First-principles data

Task: estimate the MS1 result for a V_Ru⁰ center in Ca2RuAgO6 (R3) (40-atom supercell, elemental reference states) (remark: doubtful: it includes the strain energy of another functional's geometry).
Answer: ΔE_f 6.3 eV

Task: estimate the PET-OMat-S (machine-learned potential) result for a V_Zn⁰ center in HgZnSTe (I2_12_12_1) (32-atom supercell, elemental reference states).
Answer: ΔE_f 2.0 eV

Task: estimate the MACE-MPA-0 (machine-learned potential) result for a V_Nb⁰ center in Mg4AlNbO8 (F-43m) (56-atom supercell, elemental reference states).
Answer: ΔE_f 15.6 eV

Q: What does HSE give for a V_Te⁰ center in Sc2TeSe (R-3m) (28-atom supercell, elemental reference states) (remark: doubtful: it includes the strain energy of another functional's geometry)?
A: The ΔE_f is 3.6 eV.

Q: What does r²SCAN give for a V_Ti⁰ center (next to 3 Hf, 1 Ti and 12 Zn) in HfTi3Zn8 (P3m1) (36-atom supercell, elemental reference states)?
A: The ΔE_f is 2.4 eV.

Q: What does r2SCAN+D4+SOC give for a neutral H interstitial in BaSrZn2 (P4/mmm) (32-atom cell, from the pure elements)?
A: The ΔE_f is -0.5 eV.

Task: estimate the GGA-PBEsol result for a neutral Sr vacancy in LiSr2RuO6 (Fm-3m) (40-atom cell, from the pure elements).
Answer: ΔE_f 7.9 eV

Task: estimate the HSE result for a V_Sn⁰ center (site 6 of 8) in Au3Cu5Sn8 (P3m1) (48-atom supercell, elemental reference states) (remark: doubtful: it includes the strain energy of another functional's geometry).
Answer: ΔE_f 1.1 eV

Q: What does PET-OMAD-S (machine-learned potential) give for a V_Zr⁰ center in HfZrPd4In2 (P-6m2) (32-atom supercell, elemental reference states)?
A: The ΔE_f is 3.2 eV.

Q: What does r²SCAN give for a V_Hf⁰ center (site 2 of 2) in YSc2Hf3N6 (C2/m) (36-atom supercell, elemental reference states) (remark: doubtful)?
A: The ΔE_f is 3.4 eV.

Task: estimate the r2SCAN+rVV10 result for a V_P⁰ center (site 3 of 6) in In6AlP6Sb (R3m) (42-atom supercell, elemental reference states) (remark: doubtful: it includes the strain energy of another functional's geometry).
Answer: ΔE_f 2.5 eV

Task: estimate the MACE-MPA-0 (machine-learned potential) result for a Li_i⁰ center in Cd5ZnS5Se (Cm) (36-atom supercell, elemental reference states).
Answer: ΔE_f -0.6 eV

Q: What does OFR2 give for a V_N⁰ center (next to 3 Sc and 3 Y) in Y3Sc2InN6 (P-3m1) (48-atom supercell, elemental reference states) (remark: doubtful: it includes the strain energy of another functional's geometry)?
A: The ΔE_f is 3.7 eV.

Task: estimate the r²SCAN result for a V_Pd⁰ center (9-fold site) in YScPd (P31m) (27-atom supercell, elemental reference states).
Answer: ΔE_f 3.3 eV

Q: What does r²SCAN give for a neutral Li vacancy in K2NaLiTe2 (P-4m2) (48-atom cell, from the pure elements)?
A: The ΔE_f is 2.6 eV.

Q: What does HSE06+D3(BJ) give for a neutral S vacancy (site 2 of 4) in Ta2WVS8 (Imm2) (24-atom cell, from the pure elements) (remark: doubtful: it includes the strain energy of another functional's geometry)?
A: The ΔE_f is 3.7 eV.

Q: What does HSE give for a V_La⁰ center in La2Ir4AlSn3 (P-4m2) (30-atom supercell, elemental reference states) (remark: doubtful: it includes the strain energy of another functional's geometry)?
A: The ΔE_f is 4.7 eV.

Task: estimate the r2SCAN-L result for a V_Ag⁰ center (site 2 of 2) in Ag2CuInS4 (I-4) (32-atom supercell, elemental reference states) (remark: doubtful: it includes the strain energy of another functional's geometry).
Answer: ΔE_f 1.4 eV

Task: estimate the BEEF-vdW result for a neutral N vacancy (site 1 of 4) in YSc4AlN6 (C2/m) (36-atom cell, from the pure elements) (remark: doubtful: it includes the strain energy of another functional's geometry).
Answer: ΔE_f 3.1 eV

Q: What does r²SCAN give for a neutral Ga-on-In antisite in Ni6InGa (P4/mmm) (32-atom cell, from the pure elements)?
A: The ΔE_f is -0.8 eV.

Q: What does GGA-PBEsol give for a neutral At vacancy in a sheet of LaOAt (24-atom cell, from the pure elements)?
A: The ΔE_f is 3.2 eV.

Task: estimate the PBEsol+D3(BJ) result for a Ge_i⁰ center in Cd4Sn5GeO16 (P-1) (26-atom supercell, elemental reference states) (remark: doubtful: it includes the strain energy of another functional's geometry).
Answer: ΔE_f 0.3 eV

Task: estimate the SG4 result for a neutral Ge vacancy (next to 3 Pd) in La2PdCuGe2 (P-6m2) (24-atom cell, from the pure elements) (remark: doubtful: it includes the strain energy of another functional's geometry).
Answer: ΔE_f 2.9 eV

Task: estimate the r²SCAN result for a neutral Cu vacancy (site 2 of 2) in PtCu6Zn (P4/mmm) (32-atom cell, from the pure elements).
Answer: ΔE_f 1.1 eV

Q: What does vdW-DF2 give for a V_Mg⁰ center in CsLiMgS2 (C2/m) (30-atom supercell, elemental reference states) (remark: doubtful: it includes the strain energy of another functional's geometry)?
A: The ΔE_f is 5.4 eV.

Task: estimate the GGA-PBEsol result for a neutral Ti vacancy in ScTiPd2 (P4/mmm) (32-atom cell, from the pure elements).
Answer: ΔE_f 1.7 eV

Q: What does DFT-LDA give for a S_Te⁰ center (next to 4 Cd) in Cd3Zn2S2Te3 (Cm) (30-atom supercell, elemental reference states) (remark: doubtful: it includes the strain energy of another functional's geometry)?
A: The ΔE_f is -0.8 eV.

Task: estimate the DFT-LDA result for a neutral S vacancy in Hg3ZnS2Se2 (Cmm2) (32-atom cell, from the pure elements) (remark: doubtful: it includes the strain energy of another functional's geometry).
Answer: ΔE_f 2.3 eV

Q: What does PET-OMat-S (machine-learned potential) give for a V_Pd⁰ center (site 1 of 3) in PdNi2Se2 (C2/m) (40-atom supercell, elemental reference states)?
A: The ΔE_f is 0.4 eV.

Q: What does BLYP give for a V_P⁰ center in YZrPSe (R3m) (28-atom supercell, elemental reference states) (remark: doubtful: it includes the strain energy of another functional's geometry)?
A: The ΔE_f is 3.9 eV.

Task: estimate the OFR2 result for a neutral H interstitial in TaPtSSe3 (P3m1) (24-atom cell, from the pure elements) (remark: doubtful: it includes the strain energy of another functional's geometry).
Answer: ΔE_f 0.3 eV

Q: What does SCAN give for an In_i⁰ center in ScIn2AlN4 (Amm2) (32-atom supercell, elemental reference states) (remark: doubtful: it includes the strain energy of another functional's geometry)?
A: The ΔE_f is 5.4 eV.